formula & space group & case & theory & remark & result & measured \\
\hline
triclinic BaAg$_2$SiS$_3$Se & P1 & - & DFT-PBEsol & - & ΔH$_f$ -0.88 eV per atom & - \\
WCo3 & P4/mmm & - & DFT-PBEsol & - & volumetric mass density 12.84 g/cc; mean nearest-neighbor separation 2.489 Å; unit-cell edge length a 2.613 Å; cell parameter along the c axis 13.67 Å; average of the 8 shortest interatomic distances from the W site 2.609 Å & - \\
tetragonal Ba$_5$As$_2$OTe & P4/mmm & constrained to the Ba$_5$Sb$_2$OTe lattice & MACE-MPA-0 (machine-learned potential) & - & shear modulus (VRH average) 16.16 GPa; VRH-averaged elastic modulus E 39.96 GPa; elastic stiffness coefficient c$_{11}$ 54.73 GPa; elastic stiffness coefficient c$_{12}$ 8.90 GPa; elastic stiffness coefficient c$_{13}$ 13.07 GPa; elastic stiffness coefficient c$_{33}$ 48.05 GPa & - \\
tetragonal CrAg$_5$P & P4/mmm & - & OFR2 & not the ground state; doubtful: it includes the strain energy of another functional's geometry & ΔH$_f$ 0.26 eV per atom & - \\
AuCu4Mg3Zn & Fmm2 & - & MS1 & - & computed VBM–CBM gap 0.00 eV & - \\
BaCdBiF & P4/nmm & - & SevenNet-l3i5 (machine-learned potential) & - & ΔH$_f$ -1.76 eV per atom & - \\
tetragonal SnCd$_2$S$_2$Se & I4mm & - & PBEsol+D3(BJ) & - & computed VBM–CBM gap 0.00 eV & - \\
monoclinic KBe$_2$F$_5$ & C2 & under uniaxial strain of -1% in the [001] direction & DFT-r2SCAN & - & E(ε) − E(0) 0.272 meV/atom; applied uniaxial stress (σ > 0 for tension) -0.244 GPa & - \\
orthorhombic CaSnS$_3$ & Cmcm & - & HSE12+SOC & - & computed VBM–CBM gap 1.73 eV & CaSnS3 (orthorhombic, Pnma): band gap 1.72 eV (film) \\
rhombohedral GaAl$_2$B$_2$Sb$_5$ & R3m & pressure: 4 GPa & DFT-r2SCAN & - & volume change -5.306 % & - \\
hexagonal MgSc$_2$HfO$_6$ & P$\bar{6}$m2 & - & DFT-r2SCAN & - & electron band mass 0.65 m₀ & - \\
rhombohedral K$_2$ScTlCl$_6$ & R3 & ordering with R3 symmetry, 100% of pairs unlike & DFT-HSE06 & - & unit-cell edge length a 7.586 Å; cell parameter along the c axis 19.56 Å; volumetric mass density 2.761 g/cc; mean nearest-neighbor separation 2.692 Å & - \\
trigonal MgZn$_5$S$_5$Se & P3m1 & - & DFT (LDA) & - & m$_h$* (harmonic average over directions) 0.403 m₀ & - \\
tetragonal CsO$_2$ & - & - & PET-OMat-S (machine-learned potential) & - & lowest ω$_{opt}$(Γ) (< 0 if imaginary) 107.6 cm-1 & - \\
W3Ti2Si2C7 & R3m & at 3 GPa & DFT-PBEsol & - & average volume per atom 11.9 Å3/atom & - \\
hexagonal TiCo$_3$B$_2$ & P6/mmm & - & HSE12s & doubtful: the cell isn't fully relaxed; without LO-TO splitting & ω$_{max}$(Γ) 770 cm-1 & - \\
cubic Rh$_7$Li & Fm$\bar{3}$m & - & DFT-r2SCAN & - & Poisson's ratio (Voigt–Reuss–Hill average) 0.269; aggregate compressional wave velocity V$_P$ 6.100 km/s; transverse sound velocity v$_t$ of the polycrystalline aggregate 3.432 km/s; Debye temperature from elastic constants 478.1 K & - \\
OsO4 & C2/c & at 1.5 GPa & r²SCAN+D3(BJ) & - & median optical transition energy 6.167 eV & - \\
hexagonal Mg$_2$In$_2$O$_5$ & P6$_3$/mmc & - & DFT-PBEsol & - & average volume per atom 13.0 Å3/atom & - \\
antiperovskite Ca3SnO & Pm-3m & +0.75% uniaxial strain along [111] & HSE12s & doubtful & computed VBM–CBM gap 0.41 eV & - \\
rhombohedral Y$_4$PdNi$_2$Zn & R$\bar{3}$m & - & BEEF-vdW & - & ΔH$_f$ -0.51 eV per atom & - \\
orthorhombic RhSbS & Pmn2$_1$ & under uniaxial strain of +1.5% in the [100] direction & DFT-r2SCAN & - & unit-cell edge length a 3.873 Å; unit-cell parameter b 4.945 Å; cell parameter along the c axis 6.066 Å; volumetric mass density 7.337 g/cc; mean nearest-neighbor separation 2.459 Å; d$_{min}$(Sb–first shell) 2.521 Å & unstrained RhSbS (pyrite type, P213): density 7.79 g/cm³ (298 K, ordered, X-ray density) \\
trigonal VMo$_3$SSe$_7$ & P3m1 & - & rVV10 & - & average volume per atom 20.9 Å3/atom & - \\
Cd3Hg2SSe4 & R3m & - & DFT-HSE06 & - & computed VBM–CBM gap 0.58 eV & - \\